Calculated properties

crystalline GaAlAs2 (P-4m2) with 3.4×10²⁰ cm⁻³ of S impurities at 1.56% As-site occupancy, ordered alloy phase, periodic dopants in the neutral charge state, undoped r2SCAN lattice vectors, spin-orbit effects omitted; r2SCAN (remark: not checked against measurements; the sampled k-points may miss some valleys); Fermi level position above the CBM: 0.341 eV
HF-exposed α-quartz SiO2(0001), 9.7 F nm⁻², with 2.8 HF nm⁻² adsorbed, removal of one surface atom as SiF4(g), periodic surface cell, 1.44 nm² in area; r2SCAN+rVV10 (remark: not checked against measurements; a rebuilt layer, which a real surface needn't reach; an upper bound); energy cost of removal at the easiest site found, with any ligands abstracted from the surface: 2.85 eV
ordered Hf0.5Zr0.5O2 (Pc), oxygen self-interstitial, overall spin moment 0 μB when the defect charge is 0, 1 μB when it is -1; HSE06 + one-dimensional multiphonon theory (remark: a lower electronic state was found; one charge is never the lowest (negative U); from an extrapolated curve; such values missed their lab check badly, and real capture can be far faster); direct nonradiative multiphonon electron capture cross section at T = 300 K, initial charge state 0: 1.1e-17 cm²; direct nonradiative multiphonon electron capture cross section at T = 150 K, initial charge state 0: 7.3e-18 cm²; direct nonradiative multiphonon electron capture cross section at T = 450 K, initial charge state 0: 1.8e-17 cm²; electron capture coefficient C_n at 300 K by direct multiphonon capture, initial charge state 0: 9.9e-11 cm³/s; local Arrhenius activation energy of the electron-capture cross-section σ_n at about 300 K, trap charge 0 before capture: 0.03 eV
near-interface O vacancy with incorporated H in the HfO2/Si(001) stack, 6.5 Å deep in a-HfO2 from interface 1 (top (001) surface of Si); r2SCAN (remark: one site in one model; a lower structure may be missing; not checked against measurements); E_bind(H) referenced to H interstitial 6.9 Å deep in a-HfO2, E_F = E_V of Si, positive for binding: 0.39 eV; H dissociation energy to an interstitial site 6.9 Å into a-HfO2, E_F at the silicon midgap (positive if bound): 1.15 eV
Si-terminated TaSi2(10-12) with subsurface interstitial H, most favorable subsurface site in the 2.15–4.3 Å depth range for the most weakly adsorbed atom at a coverage of 9.8 H atoms per nm² (10 per supercell), the rest left on the surface; rev-vdW-DF2 (remark: this method missed its lab check on pure metals; reference state: metastable, as a structure with another adatom moved lies lower); relative energy (on-surface hydrogen taken as zero): 0.82 eV
cubic BaO3Zr (Pm-3m), mode I cleavage on (110), cubic perovskite, symmetric cleavage that splits one layer's atoms between the two halves, both faces O-terminated; PBEsol on rescaled r2SCAN geometries (remark: not checked against measurements; this cut was chosen for its relaxed work, and a flat one may break fewer bonds); sum of the unrelaxed surface energies of the two cleavage faces (γ_1 + γ_2): 4.36 J m-2; σ_max of the rigid traction–separation curve (estimated at the r²SCAN peak position): 27.9 GPa
Ru substituting for Al at the Σ7 (321)[-111] symmetric tilt grain boundary in CsCl-type NiAl, 3.26 solute atoms per nm²; LAK + Landauer transport (remark: the same calculation in r2SCAN missed its lab check on pure metals' clean boundaries; may not be converged); increase in resistance-area product over the clean boundary: 0.354 fΩ m²; RA: 1.14 fΩ m²; mean reflection coefficient for electrons: 54.4 %; Landauer conductance per unit area: 0.4756 ×10¹⁵ S/m²
the reaction CH3OH* + O* → CH3O* + OH* on Mo(110) precovered with 6.2 O per nm², 1.12 nm² cell; RPBE//rev-vdW-DF2 (remark: not checked against measurements); ΔE of reaction with adsorbates at infinite separation: -0.31 eV
wurtzite AlN with Si on 6.25% of the cation sites and compensating vacancies on 2.08% of the cation sites, (0001) film at -3% biaxial strain, one quasi-random Al44Si3N48 cell, lowest unconstrained path found for polarization reversal in 48 formula units; HSE06 on r2SCAN+rVV10 geometries (remark: not checked against measurements); energy barrier to polarisation reversal, ΔE_b: 76.9 meV per formula unit
hydroxylated (-111) face of monoclinic-phase HfO2 bearing 2.3 terminal and 2.3 bridging OH groups per square nanometer, I atom (bonded to Hf of the surface) of intact adsorbed SiI4, adsorbed at a surface density of 0.76 × 10¹⁴ per cm²; HSE06 ΔSCF on r2SCAN+rVV10 geometries (remark: its lab check passed, but had no case like this; partly dissociated, with a bond stretched by over 18%; at best metastable, as a reacted form is lower); I 3d5/2 core ionization energy (relative to the vacuum level of the surface with no adsorbate, calibrated using one experimental peak): 624.04 eV
amorphous multicomponent oxide with In, Ga and Zn cations in a mole ratio of 2:3:1, O atom (bonded to 2 In and 1 Ga; 3.24 Å from the defect) at an O vacancy (charge 0; the missing O was bonded to 1 In and 2 Ga; nearest metals Ga at 1.6 Å, In at 1.7 Å, Ga at 2.2 Å, Zn at 2.9 Å and In at 3.1 Å); HSE06 on r2SCAN geometries (remark: such values missed their lab check; a learned potential made the glass); ¹⁷O C_Q: 5.26 MHz
an N vacancy with added F near the interface of Si3N4 on the polar faces of GaN, 1.4 Å into the GaN from interface 1, the Ga face, (0001), of GaN against Si3N4; HISS (remark: one site in one model; a lower state of another sort isn't counted; not checked against measurements); BE w.r.t. free F atom (positive = bound, E_F at GaN CB edge): 4.28 eV
polar orthorhombic (Pca21) ZrO2, (011)-oriented film under 0% epitaxial (biaxial) strain, coherent switching in which polar and spacer layers interchange; r2SCAN (remark: the same calculation in r2SCAN+rVV10 missed its lab check; real films switch at far lower fields); intrinsic E_c from the steepest slope of the path (forward): 9.7 MV/cm; backward intrinsic coercive field (maximum-slope estimate from the switching path): 9.7 MV/cm
F-43m phase of GaP with C-for-P substitution at 6.25% of the P positions (doping level 1.5×10²¹ cm⁻³), periodically repeated neutral dopants, lattice constants fixed at the undoped r2SCAN values, no SOC; r2SCAN (remark: the same calculation in HSE06 missed its lab check); hole Drude effective mass: 0.501 m0; ħω_p: 2.06 eV
sinoite (N2OSi2), substitutional aluminum impurity at the silicon site next to a substitutional fluorine impurity at the oxygen site, charge -1, spin 1/2, about C1 symmetry, nucleus: N with 3 Si at 1.72 to 1.75 Å, 1.75 Å from the atom with the most spin; r2SCAN on HSE06 geometries (remark: this charge is never the stable one); quadrupolar coupling constant C_Q for nitrogen-14: -2.30 MHz; atomic spin population (Voronoi partitioning): 0.022 electrons
atomic S on the Ru(10-10) surface, 1.4 S atoms/nm², most stable site; BEEF-vdW on rescaled rev-vdW-DF2 geometries (remark: the same calculation in rev-vdW-DF2 missed its lab check on pure metals); adsorption energy of S relative to H2S(g) − H2(g) (negative = exothermic): -2.55 eV